Calculated properties

DFT-HSE06 run on GaAlSb2 [P-4m2], Ag on Ga's site, an ordered alloy (remark: spin-orbit coupling matters here, and is left out; may be too deep; less sure for a partly filled d or f shell) finished: charge-state transition level (0/1-) referenced to the VBM = 0.20 eV, charge-state transition level (0/1-) under the CBM = 0.89 eV, charge-state transition level (1-/2-) referenced to the VBM = 0.53 eV, charge-state transition level (1-/2-) under the CBM = 0.56 eV
DD-RSH-CAM run on MgZn3Se4 [P-43m], phosphorus-for-zinc substitution (P_Zn), ordered alloy (remark: a charge may not be stable) finished: charge-state transition level (3+/2+) referenced to the VBM = 0.82 eV, charge-state transition level (3+/2+) under the CBM = 2.55 eV, charge-state transition level (2+/1+) referenced to the VBM = 0.94 eV, charge-state transition level (2+/1+) under the CBM = 2.43 eV, charge-state transition level (1-/2-) referenced to the VBM = 3.18 eV, charge-state transition level (1-/2-) under the CBM = 0.20 eV
r2SCAN+rVV10 with HSE06 band edges + a hydrogenic model with r2SCAN's band mass run on BiSbTe3 [P2/m], Li on Bi's site, an ordered alloy (remark: an unsure finite-size correction; spin-orbit coupling matters here, and is left out; this method missed its lab check) finished: charge-state transition level (0/1-) referenced to the VBM = 0.00 eV, charge-state transition level (0/1-) under the CBM = 0.60 eV, charge-state transition level (1-/2-) referenced to the VBM = 0.00 eV, charge-state transition level (1-/2-) under the CBM = 0.60 eV
DFT-HSE06 run on wurtzite AlN [P63mc], potassium-for-aluminum substitution (K_Al), N↑ − N↓ equivalent to 1 μB at q = -1 and 0 μB at q = -2 finished: charge-state transition level (1-/2-) referenced to the VBM = 2.17 eV, charge-state transition level (1-/2-) under the CBM = 3.42 eV
DFT-HSE06 run on InGaZnO4 [P2/m], Al on Zn's site next to interstitial O, with its cations ordered, net spin 0 μB at charge +1 and 1 μB at charge 0, in a metastable form at charge +1 (remark: one charge is never the lowest (negative U)) finished: charge-state transition level (1+/0) referenced to the VBM = 2.02 eV, charge-state transition level (1+/0) under the CBM = 1.00 eV
r2SCAN+rVV10 on r2SCAN geometries run on added Pt atom in a-Al2O3, averaged over cells with only the lowest-energy site of each counted (remark: not checked against measurements; a learned potential made the glass) finished: charge-state transition level (2+/0) referenced to the VBM = 1.52 eV, charge-state transition level (0/1-) referenced to the VBM = 3.62 eV
r2SCAN with HSE06 band edges run on MgZnO2 [Pmc21], B on O's site, an ordered alloy, on the 2a site with 2 Mg + 2 Zn neighbours at a mean 1.98 Å (remark: an unsure finite-size correction; the host's gap may be too narrow) finished: charge-state transition level (3+/2+) referenced to the VBM = 2.33 eV, charge-state transition level (3+/2+) under the CBM = 1.54 eV
DFT-r2SCAN run on added Mo atom in a-CaMgSi2O6, averaged over cells with only the lowest-energy site of each counted (remark: not checked against measurements; a learned potential made the glass) finished: charge-state transition level (4+/3+) referenced to the VBM = 0.94 eV, charge-state transition level (3+/1+) referenced to the VBM = 2.93 eV, charge-state transition level (1+/0) referenced to the VBM = 3.61 eV
HSEsol run on hafnon (HfSiO4), phosphorus–aluminum complex (P_Si–Al_Si), ground-state structure at each charge state q (remark: not checked against measurements) finished: charge-state transition level (1+/0) referenced to the VBM = 0.36 eV, rate of change with pressure of E_T − E_V for the (+1/0) level = -4 meV/GPa, d[E_C − ε(+1/0)]/dP = 26 meV/GPa
DFT-HSE06 run on zincblende ZnS [F-43m], lithium-for-zinc substitution (Li_Zn) (remark: a lower state may be missing; the host's gap may be too narrow; not checked against measurements) finished: charge-state transition level (1+/0) referenced to the VBM = 0.16 eV, charge-state transition level (1+/0) under the CBM = 3.22 eV
DD-r2SCAN run on anatase TiO2, nickel-for-titanium substitution (Ni_Ti), N↑ − N↓ equivalent to 1 μB at q = +1 and 0 μB at q = 0 (remark: the same atoms are lower as another defect; the host itself traps this carrier about as well) finished: charge-state transition level (1+/0) referenced to the VBM = 1.03 eV, charge-state transition level (1+/0) under the CBM = 2.94 eV
DFT-r2SCAN run on alpha-quartz GeO2 [P3121], N on O's site next to interstitial H, in its lowest form at each charge (remark: not checked against measurements) finished: charge-state transition level (1+/0) referenced to the VBM = 0.63 eV, rate of change with pressure of E_T − E_V for the (+1/0) level = 21 meV/GPa, d[E_C − ε(+1/0)]/dP = 21 meV/GPa
G0W0@r2SCAN + r2SCAN relaxation energies run on Aurivillius-phase SrBi2Ta2O9 [Cmc21], iridium-for-tantalum substitution (Ir_Ta) (remark: spin-orbit coupling matters here, and is left out; less sure for a partly filled d or f shell; the host's gap is unsure; not converged with the cell's size; not checked against measurements) finished: charge-state transition level (1-/2-) referenced to the VBM = 2.47 eV
G0W0@r2SCAN + r2SCAN relaxation energies run on B-Nb2O5, platinum-for-niobium substitution (Pt_Nb) (remark: spin-orbit coupling matters here, and is left out; less sure for a partly filled d or f shell; a lower state may be missing; a charge may not be stable; the host's gap is unsure; not converged with the cell's size; not checked against measurements) finished: charge-state transition level (1-/2-) referenced to the VBM = 3.77 eV
HISS run on BN [F-43m], antisite boron on the nitrogen sublattice (B_N), N↑ − N↓ equivalent to 1 μB at q = +1 and 2 μB at q = 0 (remark: the spin is unsure; this method missed its lab check) finished: charge-state transition level (1+/0) referenced to the VBM = 1.71 eV, charge-state transition level (1+/0) under the CBM = 4.94 eV
r2SCAN+rVV10 run on Hf_Mo–H_ad complex in free-standing monolayer 2H-MoSe2 (remark: depends on the cell's size; the same atoms are lower as another defect; such values missed their lab check) finished: charge-state transition level (1+/0) referenced to the VBM = -0.21 eV, charge-state transition level (1+/0) under the CBM = 1.78 eV, vacuum-referenced (+1/0) charge transition level = -5.79 eV